DFT results

Task: estimate the r²SCAN+rVV10 result for CHF3 on β-Si3N4(0001) with surface coverages of 6.0 NH2/nm² and 6.0 NH/nm² (coverage 0.67 per nm², intact).
Answer: shortest nonbonded C···N distance between adsorbate C and surface N 3.18 Å, largest change in carbon-fluorine bond length on adsorption 0.006 Å and largest change in carbon-hydrogen bond length on adsorption -0.004 Å